Ru(acac)3 adsorbed on hydroxylated monoclinic ZrO2(-111), with 4.5 bridging OH per nm², coverage 0.56 per nm², intact / ωB97M-V//r2SCAN+rVV10 (remark: not checked against measurements; partly dissociated, with a bond stretched by over 18%; a bond of the surface opens) / adsorption energy E_ads (negative = exothermic) -2.14 eV
clean p(2×2) Si(100) with tilted (buckled) surface dimers and adsorbed C₂H₆, coverage 0.85 per nm², intact / HSE06-D3//r2SCAN+rVV10 (remark: the same calculation in r2SCAN+rVV10 missed its lab check) / adsorption energy E_ads (negative = exothermic) -0.36 eV
AlH3(NMe3) adsorbed on hydroxylated α-Al2O3(0001), with 15.3 bridging OH per nm², coverage 0.73 per nm², intact / r2SCAN+rVV10 (remark: not checked against measurements) / adsorption energy E_ads (negative = exothermic) -1.16 eV
H₂S-adsorbed slab of hydroxylated β-Ga₂O₃(010) with 5.8 terminal OH and 5.8 bridging OH per nm², coverage 0.73 per nm², intact / ωB97M-V//r2SCAN+rVV10 (remark: not checked against measurements) / adsorption energy E_ads (negative = exothermic) -0.52 eV
SiCl₄ adsorbed on α-cristobalite SiO₂(101) with 4.9 F per nm², coverage 0.61 per nm², intact / RPA@PBEsol//r2SCAN+rVV10 (remark: not checked against measurements) / adsorption energy E_ads (negative = exothermic) -0.26 eV
SiMe3(NMe2) adsorbed on fluorinated rutile TiO2(110), with 5.2 terminal F and 5.2 bridging F per nm², coverage 0.87 per nm², intact / r2SCAN+rVV10 (remark: not checked against measurements; the gap nearly closes, so it's sensitive to the cell and method; depends on the slab's thickness; the surface is metastable, as it has a lower form) / adsorption energy E_ads (negative = exothermic) -1.00 eV
OH over fluorinated m-HfO₂(001) (7.6 F_br per nm²), coverage 0.95 per nm², intact / RPBE-D3//r2SCAN+rVV10 (remark: not checked against measurements; one of several forms of this termination; the surface is metastable, as it has a lower form) / adsorption energy E_ads (negative = exothermic) -1.20 eV
BF3 adsorbed on amorphous InGaZnO4 with 6.9 OH per nm², coverage 0.86 per nm², intact / HSE06-D3//r2SCAN+rVV10 (remark: not checked against measurements; partly dissociated, with a bond stretched by over 18%; one small patch, and a learned potential made the glass; the surface is metastable, as it has a lower form; a bond of the surface opens) / adsorption energy E_ads (negative = exothermic) -1.71 eV
RuH₂(PF₃)₄ adsorbed at the Ru/Si-terminated (110) face of CsCl-type RuSi / optB88-vdW//rev-vdW-DF2 (remark: the same calculation in rev-vdW-DF2 missed its lab check) / E_ads (negative if bound) -0.97 eV / ΔE_form (ref. Ru(s), HF(g), PH₃(g), H₂(g)) -9.23 eV
benzotriazole adsorbed on β-Si3N4(0001) with 6.0 F and 6.0 NH per nm², coverage 0.67 per nm², intact / r2SCAN+rVV10 (remark: not checked against measurements) / adsorption energy E_ads (negative = exothermic) -0.71 eV
atomic iodine adsorbed on IrAl(110) exposing both Al and Ir atoms / optB88-vdW//rev-vdW-DF2 (remark: the same calculation in rev-vdW-DF2 missed its lab check) / E_ads (negative if bound) -2.84 eV / ΔE_form (ref. HI(g) and H₂(g)) -1.77 eV
cyclo[CH₂CH₂CH₂CH₂CH₂]* on Mo(321) / optB88-vdW//rev-vdW-DF2 (remark: the same calculation in rev-vdW-DF2 missed its lab check) / E_ads (negative if bound) -0.67 eV / ΔE_form (ref. CH₄(g) and H₂(g)) 2.81 eV
H₂O on Cu(111) / RPBE//rev-vdW-DF2 (remark: the same calculation in rev-vdW-DF2 missed its lab check) / E_ads (negative if bound) 0.04 eV
NH2 adsorbed on bare W(110), coverage 0.88 per nm², intact / vdW-DF2 (remark: the same calculation in r2SCAN+rVV10 missed its lab check; at best metastable, as a reacted form is lower in r2SCAN+rVV10) / adsorption energy E_ads (negative = exothermic) -3.40 eV
C2H2 adsorbed on Ni/Si-terminated NiSi(111) / optB88-vdW//rev-vdW-DF2 (remark: the same calculation in rev-vdW-DF2 missed its lab check) / E_ads (negative if bound) -2.72 eV / ΔE_form (ref. CH₄(g) and H₂(g)) 1.71 eV
clean p(2×2) Ge(100) with tilted (buckled) surface dimers and adsorbed HCHO, coverage 0.78 per nm², intact / r2SCAN+rVV10 (remark: this method missed its lab check) / adsorption energy E_ads (negative = exothermic) -1.40 eV